crystal & symmetry & case & method & remark & result \\
\hline
monoclinic Y2CuTe & P2_1/m & substitutional Co on the Cu site (Co(Cu)), 1 in every 8 substituted & BLYP & doubtful: it includes the strain energy of another functional's geometry & energy of substitution -0.05 eV \\
trigonal ScNi2P2 & P-3m1 & neutral vacant Ni site (Va(Ni)), simulation box of 30 atoms & PBEsol & - & N(E) within ~0.4 eV of EF 0.712 states/eV per atom \\
cubic In15RuSb16 & I-43m & - & PBEsol & doubtful: the moment doesn't fit the electron count, so bands are partly filled on this k-mesh & largest local magnetic moment (spin contribution) 0.305 μB \\
cubic Pt3Al & Pm-3m & substitutional Pb on the Al site (Pb(Al)), 1 in every 8 substituted & HSE06 & - & energy of substitution 2.53 eV \\
tetragonal Hf2CN & I4_1/amd & substitutional P on the N site (P(N)), 1 in every 8 substituted & HSE06 & doubtful: it includes the strain energy of another functional's geometry & energy of substitution 3.03 eV \\
monoclinic SrGeP2O8 & C2/c & neutral vacant P site (Va(P)), simulation box of 48 atoms & HSE06 & - & mean outward NN displacement Δr around the defect -0.315 Å; largest displacement of a host atom 1.511 Å \\
rhombohedral La4AsTe3 & R-3m & neutral vacant La site (Va(La)) (next to 3 As and 3 Te), simulation box of 32 atoms & r2SCAN & - & N(E) within ~0.4 eV of EF 0.511 states/eV per atom \\
rhombohedral Pt3Te8 & R-3 & (0001) surface plane, thickness t = 3.6 Å & r2SCAN & - & average nearest-neighbor distance 2.554 Å; z_max − z_min of the slab's atomic positions 1.640 Å; smallest interatomic separation 2.513 Å \\
rhombohedral Sc4AgCu2Zn & R-3m & substitutional Pt on the Cu site (Pt(Cu)), 1 in every 8 substituted & HSE06 & - & energy of substitution -2.53 eV \\
hexagonal RbScTe2 & P6_3/mmc & - & HSE06 & - & calculated Eg 1.67 eV \\
Pt3S2Se2Te2 & C2/m & neutral Se-on-Te antisite, 27-atom cell, from the pure elements & r2SCAN+D3(BJ) & - & defect formation enthalpy ΔHf -0.14 eV \\
Sc6Zn5Si & Cmmm & - & PBEsol & without LO-TO splitting & maximum zone-center phonon frequency (no LO-TO splitting) 304 cm⁻¹ \\
MgCu2SiS3Se & Cm & Cl substituting for S (site 1 of 2), 1 in 15 & MACE-MPA-0+D3(BJ) (machine-learned potential) & - & energy of substitution 0.46 eV \\
monoclinic Ca3YZr2N6 & C2/m & (010) surface plane, thickness t = 15.1 Å & HSE06 & doubtful: it includes the strain energy of another functional's geometry & specific surface energy 1.92 J/m2 \\
VTe5 & Cmcm & sheet, 1 layer & PBEsol & - & magnetic moment per atom 0.16 μB/atom \\
tetragonal Ni3Ge & I4/mmm & (100) surface plane, thickness t = 9.0 Å & LDA & - & WF 4.87 eV \\